Computed values

Q: What does DFT-HSE06 give for ordered Mg2.5Zn0.5Cu2 (space group P4/mmm, #123)?
A: The average DOS within approximately ±0.2 eV of the Fermi level is 0.247 states/eV per atom.

Q: What does DFT (LDA) give for Sc2ZrO (space group Cmmm)?
A: The average DOS within approximately ±0.2 eV of the Fermi level is 0.989 states/eV per atom and the average Fermi velocity is 2.795 10⁵ m/s.

Task: estimate the DFT-r2SCAN result for the (100) surface of TiSiNbGe3 (space group C2) (8.6 Å film).
Answer: average DOS within approximately ±0.2 eV of the Fermi level 0.524 states/eV per atom

Q: What does DFT-PBEsol give for the (110) face of MnRhPtAl (space group F-43m, #216) (4.3-Å-thick slab)?
A: The average DOS within approximately ±0.2 eV of the Fermi level is 0.439 states/eV per atom, the spin polarisation in the vicinity of the Fermi level is 16.62 % and the largest local spin magnetic moment μ_spin is 3.839 Bohr magnetons.

Q: What does DFT-HSE06 give for the (010) surface of Ca2NiCuSn4 (space group Amm2) (8.7 Å film)?
A: The average DOS within approximately ±0.2 eV of the Fermi level is 0.359 states/eV per atom.

Q: What does optPBE-vdW give for MnAu2Ga (space group Fm-3m)?
A: The average DOS within approximately ±0.2 eV of the Fermi level is 0.407 states/eV per atom, the average Fermi velocity is 7.742 10⁵ m/s, the spin polarisation in the vicinity of the Fermi level is -20.11 % and the largest local spin magnetic moment μ_spin is 3.713 Bohr magnetons.

Task: estimate the DFT-PBEsol result for the (001) face of YCo2In (space group Pmma, #51) (7.1-Å-thick slab).
Answer: average DOS within approximately ±0.2 eV of the Fermi level 1.345 states/eV per atom, spin polarisation in the vicinity of the Fermi level -44.53 % and largest local spin magnetic moment μ_spin 1.320 Bohr magnetons

Task: estimate the DFT-PBEsol result for the (10-10) surface of W3Mo3Al2 (space group R32) (10.1 Å film).
Answer: average DOS within approximately ±0.2 eV of the Fermi level 0.790 states/eV per atom

Q: What does DFT-PBEsol give for the (110) face of Sc3MnNi2 (space group P4/mmm, #123) (8.8-Å-thick slab)?
A: The average DOS within approximately ±0.2 eV of the Fermi level is 0.808 states/eV per atom, the spin polarisation in the vicinity of the Fermi level is -15.91 % and the largest local spin magnetic moment μ_spin is 2.919 Bohr magnetons.

Q: What does r2SCAN+SOC give for the (010) face of V5Pd (space group C2/m, #12) (9.1-Å-thick slab)?
A: The average DOS within approximately ±0.2 eV of the Fermi level is 1.208 states/eV per atom.

Task: estimate the optB88-vdW result for the (110) face of La5YAg4 (space group P4/mmm, #123) (10.6-Å-thick slab).
Answer: average DOS within approximately ±0.2 eV of the Fermi level 1.398 states/eV per atom

Task: estimate the HISS result for a (100) film of Ag2Sn (about 7 Å thick).
Answer: average DOS within approximately ±0.2 eV of the Fermi level 0.336 states/eV per atom

Task: estimate the r2SCAN+rVV10 result for a sheet of SiTe (space group R-3m) (2 layers).
Answer: average DOS within approximately ±0.2 eV of the Fermi level 0.117 states/eV per atom

Q: What does r2SCAN+SOC give for the (110) surface of Sc5Ru4Au (space group P4/mmm) (4.5 Å film) (remark: doubtful)?
A: The average DOS within approximately ±0.2 eV of the Fermi level is 0.618 states/eV per atom.

Q: What does DFT-PBEsol give for LaPt2Ga (space group P63/mmc, #194)?
A: The average DOS within approximately ±0.2 eV of the Fermi level is 0.446 states/eV per atom, the Voigt–Reuss–Hill shear modulus is 38.80 GPa, the E_Hill is 104.4 GPa, the stiffness matrix element C11 is 195.9 GPa, the stiffness matrix element C12 is 113.5 GPa and the stiffness matrix element C13 is 76.74 GPa.

Q: What does TM give for the (10-10) face of Y3Au2Ag3 (space group P-62m, #189) (6.4-Å-thick slab)?
A: The average DOS within approximately ±0.2 eV of the Fermi level is 0.802 states/eV per atom.